First-principles data

B2 HfRu (Pm-3m), structure optimized with r2SCAN
functional: HSE06 + Boltzmann transport with a constant relaxation time
remark: the same calculation in r2SCAN missed its lab check on Hall coefficients for a constant mean free path
ordinary low-field Hall coefficient R_H at 295 K (negative for electrons): 7.94 ×10⁻¹⁰ m³/C

Pd3In intermetallic (Pm-3m), structure optimized with r2SCAN
functional: PBEsol + Boltzmann transport with a constant relaxation time
remark: the same calculation in r2SCAN missed its lab check on Hall coefficients for a constant mean free path; the mean Hall coefficient's sign depends on the scattering that is assumed
ordinary low-field Hall coefficient R_H at 295 K (negative for electrons): -0.492 ×10⁻¹⁰ m³/C

LiLaSn2 intermetallic (Cmcm), r²SCAN geometry, c < a < b setting
functional: r2SCAN + Boltzmann transport with a constant mean free path
remark: this method missed its lab check; so anisotropic that a polycrystal's value can lie far from the mean
normal Hall coefficient at 295 K (low field along a, negative for n-type conduction): -29.9 ×10⁻¹⁰ m³/C
ordinary R_H at 295 K (H ∥ b, low-field limit, negative if electron-like): 1.89 ×10⁻¹⁰ m³/C
weak-field ordinary Hall constant at 295 K for a c-axis field (positive if hole-like): -19.5 ×10⁻¹⁰ m³/C
295 K ordinary Hall coeff. (low field, avg. over directions, − for electrons, + for holes): -15.8 ×10⁻¹⁰ m³/C

orthorhombic TiNiSi (Pnma), r2SCAN structure, axes b < a < c
functional: PBEsol + Boltzmann transport with a constant relaxation time
remark: the same calculation in r2SCAN missed its lab check on Hall coefficients for a constant mean free path
normal Hall coefficient at 295 K (low field along a, negative for n-type conduction): -125 ×10⁻¹⁰ m³/C
ordinary R_H at 295 K (H ∥ b, low-field limit, negative if electron-like): 36.4 ×10⁻¹⁰ m³/C
weak-field ordinary Hall constant at 295 K for a c-axis field (positive if hole-like): 15.2 ×10⁻¹⁰ m³/C
295 K ordinary Hall coeff. (low field, avg. over directions, − for electrons, + for holes): -24.5 ×10⁻¹⁰ m³/C

B2 LuZn (Pm-3m), structure optimized with r2SCAN
functional: LAK + Boltzmann transport with a constant relaxation time
remark: the same calculation in r2SCAN missed its lab check on Hall coefficients for a constant mean free path; the mean Hall coefficient's sign depends on the scattering that is assumed
ordinary low-field Hall coefficient R_H at 295 K (negative for electrons): 0.821 ×10⁻¹⁰ m³/C

Li2AgSn2 (I41/amd), r2SCAN structure
functional: PBEsol + Boltzmann transport with a constant relaxation time
remark: the same calculation in r2SCAN missed its lab check on Hall coefficients for a constant mean free path
normal Hall coefficient at 295 K (low field along a, negative for n-type conduction): 4.28 ×10⁻¹⁰ m³/C
weak-field ordinary Hall constant at 295 K for a c-axis field (positive if hole-like): 2.76 ×10⁻¹⁰ m³/C
295 K ordinary Hall coeff. (low field, avg. over directions, − for electrons, + for holes): 3.77 ×10⁻¹⁰ m³/C

MAX-phase niobium gallium carbide, structure optimized with r2SCAN
functional: r2SCAN + Boltzmann transport with a constant relaxation time
remark: this method missed its lab check on Hall coefficients for a constant mean free path; a component's sign depends on the scattering that is assumed; so anisotropic that a polycrystal's value can lie far from the mean
normal Hall coefficient at 295 K (low field along a, negative for n-type conduction): -3.79 ×10⁻¹⁰ m³/C
weak-field ordinary Hall constant at 295 K for a c-axis field (positive if hole-like): -0.078 ×10⁻¹⁰ m³/C
295 K ordinary Hall coeff. (low field, avg. over directions, − for electrons, + for holes): -2.56 ×10⁻¹⁰ m³/C

Hf2Pd (I4/mmm), r2SCAN structure
functional: r2SCAN with spin–orbit coupling + Boltzmann transport with a constant mean free path
remark: the same calculation in r2SCAN missed its lab check
normal Hall coefficient at 295 K (low field along a, negative for n-type conduction): 2.42 ×10⁻¹⁰ m³/C
weak-field ordinary Hall constant at 295 K for a c-axis field (positive if hole-like): -0.981 ×10⁻¹⁰ m³/C
295 K ordinary Hall coeff. (low field, avg. over directions, − for electrons, + for holes): 1.29 ×10⁻¹⁰ m³/C

NaIrO3 (Cmcm), r2SCAN structure, axes a < c < b
functional: PBEsol + Boltzmann transport with a constant relaxation time
remark: the same calculation in r2SCAN missed its lab check on Hall coefficients for a constant mean free path; so anisotropic that a polycrystal's value can lie far from the mean; numerically unsure, as it hardly conducts in one direction
normal Hall coefficient at 295 K (low field along a, negative for n-type conduction): -4.11 ×10⁻¹⁰ m³/C
ordinary R_H at 295 K (H ∥ b, low-field limit, negative if electron-like): -1.24 ×10⁻¹⁰ m³/C
weak-field ordinary Hall constant at 295 K for a c-axis field (positive if hole-like): -0.106 ×10⁻¹⁰ m³/C
295 K ordinary Hall coeff. (low field, avg. over directions, − for electrons, + for holes): -1.82 ×10⁻¹⁰ m³/C

NiAs-type palladium antimonide, structure optimized with r2SCAN
functional: HSE06 + Boltzmann transport with a constant relaxation time
remark: the same calculation in r2SCAN missed its lab check on Hall coefficients for a constant mean free path
normal Hall coefficient at 295 K (low field along a, negative for n-type conduction): 0.189 ×10⁻¹⁰ m³/C
weak-field ordinary Hall constant at 295 K for a c-axis field (positive if hole-like): -1.04 ×10⁻¹⁰ m³/C
295 K ordinary Hall coeff. (low field, avg. over directions, − for electrons, + for holes): -0.222 ×10⁻¹⁰ m³/C

CaZnSn intermetallic (P63mc), structure optimized with r2SCAN
functional: PBEsol + Boltzmann transport with a constant relaxation time
remark: the same calculation in r2SCAN missed its lab check on Hall coefficients for a constant mean free path; the mean Hall coefficient's sign depends on the scattering that is assumed
normal Hall coefficient at 295 K (low field along a, negative for n-type conduction): 37.4 ×10⁻¹⁰ m³/C
weak-field ordinary Hall constant at 295 K for a c-axis field (positive if hole-like): 16.7 ×10⁻¹⁰ m³/C
295 K ordinary Hall coeff. (low field, avg. over directions, − for electrons, + for holes): 30.5 ×10⁻¹⁰ m³/C

Y3Au2 intermetallic (P4/mbm), structure optimized with r2SCAN
functional: r2SCAN + Boltzmann transport with a constant relaxation time
remark: this method missed its lab check on Hall coefficients for a constant mean free path
normal Hall coefficient at 295 K (low field along a, negative for n-type conduction): -5.70 ×10⁻¹⁰ m³/C
weak-field ordinary Hall constant at 295 K for a c-axis field (positive if hole-like): 13.6 ×10⁻¹⁰ m³/C
295 K ordinary Hall coeff. (low field, avg. over directions, − for electrons, + for holes): 0.719 ×10⁻¹⁰ m³/C